r2SCAN with HSE06 band edges predicts that a Mn atom occupying a Hf lattice site in orthorhombic CuScHfSe₄ (copper scandium hafnium selenide) (Imma) (in the growth regime where the defect forms most readily) has a defect formation energy at mid-gap of 0.45 eV.
r2SCAN with HSE06 band edges gives a W atom occupying a Ta lattice site in β-TaLi₃O₄ (in the growth regime where the defect forms most readily) a defect formation energy at mid-gap of -0.47 eV.
r2SCAN with HSE06 band edges predicts that a K atom occupying a Ba lattice site in rhombohedral Ba₂MgB₂O₆ (R3̄m) (in the growth regime where the defect forms most readily) (remark: further charges may be stable) has a defect formation energy at mid-gap of -1.16 eV.
r2SCAN+rVV10 with HSE06 band edges gives V on Zr's site in ZrNBr (R-3m) (in the growth that favours it most) a defect formation energy at mid-gap of 1.10 eV.
r2SCAN with HSE06 band edges gives an Al atom occupying a Ge lattice site in orthorhombic Li₄GeO₄ (Cmcm) (in the growth regime where the defect forms most readily) (remark: further charges may be stable) a defect formation energy at mid-gap of 0.22 eV.
r2SCAN with HSE06 band edges gives a Co atom occupying a Hf lattice site in cubic Ca₆HfO₈ (calcium hafnium oxide) (Fm3̄m) (in the growth regime where the defect forms most readily) (remark: further charges may be stable) a defect formation energy at mid-gap of 0.47 eV.
r2SCAN with HSE06 band edges predicts that Ni on Sc's site in Y3ScO6 (Cmc21) (in the growth that favours it most) has a defect formation energy at mid-gap of 0.08 eV.
r2SCAN with HSE06 band edges gives Mg on Ho's site in Li6Ho(BO3)3 (P21/c) (in the growth that favours it most) (remark: further charges may be stable) a defect formation energy at mid-gap of 0.22 eV.
r2SCAN with HSE06 band edges gives a W antisite on the Te site in monoclinic WBaTeO₅F₂ (P2₁/c) (in the growth regime where the defect forms most readily) a defect formation energy at mid-gap of 1.23 eV.
r2SCAN with HSE06 band edges predicts that a H interstitial defect in orthorhombic Ba₂SrO₃ (barium strontium oxide) (Immm) (in the growth regime where the defect forms most readily) has a defect formation energy at mid-gap of 0.54 eV.
r2SCAN with HSE06 band edges gives a Mn atom occupying a Rh lattice site in orthorhombic Rh₂O₃ (rhodium oxide) (Pbcn) (in the growth regime where the defect forms most readily) (remark: further charges may be stable) a defect formation energy at mid-gap of 0.48 eV.
r2SCAN with HSE06 band edges predicts that an Al atom occupying a Ge lattice site in monoclinic Ho₃LiGe₂O₈F₂ (C2/c) (in the growth regime where the defect forms most readily) has a defect formation energy at mid-gap of 0.42 eV.
r2SCAN with HSE06 band edges gives a H interstitial defect in scheelite-type ZnCaF₄ (in the growth regime where the defect forms most readily) a defect formation energy at mid-gap of 0.48 eV.
r2SCAN with HSE06 band edges predicts that K on Ga's site in wurtzite GaN (P63mc) (in the growth that favours it most) has a defect formation energy at mid-gap of 6.30 eV.
r2SCAN with HSE06 band edges predicts that a La atom occupying a Ba lattice site in monoclinic Ba₂Bi₂O₅ (barium bismuth oxide) (P2₁/c) (in the growth regime where the defect forms most readily) has a defect formation energy at mid-gap of 0.25 eV.
r2SCAN with HSE06 band edges predicts that a Ga antisite on the Te site in trigonal GaBiTeO₆ (P312) (in the growth regime where the defect forms most readily) has a defect formation energy at mid-gap of 0.76 eV.